Simulation summary

DFT-r2SCAN predicts that an O atom (bonded to 3 Ga; 3.13 Å from the defect) at an O vacancy (charge +2; the missing O was bonded to 3 Ga; nearest metals Ga at 2.1 Å, Ga at 2.4 Å, Ga at 3.0 Å, Ga at 3.1 Å and Ga at 3.6 Å) in amorphous In-Ga mixed oxide with a molar In-to-Ga ratio of 1:5 (remark: not checked against measurements; a learned potential made the glass; includes a lasting rearrangement of the glass; without the cell's charged background, about 0.2 eV higher per unit of positive charge; with the core hole its sign may differ) has an initial-state ΔBE(O 1s) vs. the O mean in the defect-free film of 0.71 eV and an initial-state O 1s core-level binding energy shift relative to the same atom in the defect-free structure of 0.16 eV.
DFT-r2SCAN gives an O atom (bonded to 3 Ga; 3.73 Å from the defect) at interstitial H (charge +1; as a hydroxyl; nearest metals Ga at 2.4 Å, In at 2.6 Å, Ga at 2.7 Å, In at 2.7 Å and Ga at 2.8 Å) in amorphous In-Ga oxide (In:Ga = 2:1) (remark: not checked against measurements; a learned potential made the glass; without the cell's charged background, about 0.2 eV higher per unit of positive charge; with the core hole its sign may differ) an initial-state ΔBE(O 1s) vs. the O mean in the defect-free film of 0.42 eV and an initial-state O 1s core-level binding energy shift relative to the same atom in the defect-free structure of 0.29 eV.
DFT-r2SCAN predicts that an O atom (bonded to 1 In and 2 Ga; 2.53 Å from the defect) at an O vacancy (charge +2; the missing O was bonded to 2 In and 1 Ga; nearest metals In at 1.7 Å, Ga at 2.1 Å, In at 2.5 Å, Ga at 2.8 Å and Zn at 3.0 Å) in amorphous multicomponent oxide with In, Ga and Zn cations in a mole ratio of 2:3:1 (remark: not checked against measurements; a learned potential made the glass; includes a lasting rearrangement of the glass; without the cell's charged background, about 0.2 eV higher per unit of positive charge; with the core hole its sign may differ) has an initial-state ΔBE(O 1s) vs. the O mean in the defect-free film of 0.84 eV and an initial-state O 1s core-level binding energy shift relative to the same atom in the defect-free structure of 0.34 eV.
DFT-r2SCAN predicts that an O atom (bonded to 1 In and 3 Zn; 2.93 Å from the defect) at an O vacancy holding one H (charge +1; as H on metal; the missing O was bonded to 1 In and 3 Zn; nearest metals Zn at 2.0 Å, In at 2.2 Å, Zn at 2.3 Å, In at 3.0 Å and Zn at 3.1 Å) in amorphous In-Zn oxide (In:Zn = 1:1) (remark: not checked against measurements; a learned potential made the glass; includes a lasting rearrangement of the glass; without the cell's charged background, about 0.2 eV higher per unit of positive charge; with the core hole its sign may differ) has an initial-state ΔBE(O 1s) vs. the O mean in the defect-free film of -0.09 eV and an initial-state O 1s core-level binding energy shift relative to the same atom in the defect-free structure of 0.09 eV.